Simulation summary

We ran HSE06 hybrid DFT on BaTa2As2O11 (R-3m) and found that its formation energy from the elements is -2.33 eV/atom.